NiPt₂Ge(110) surface (space group Fmmm) (treated as non-magnetic) was studied in r2SCAN, where its surface energy equals 1.66 J/m2.

Within r2SCAN+U, the (110) surface of Zn16VW7O32 (space group C2) is found to have a surface energy of 0.45 J/m2.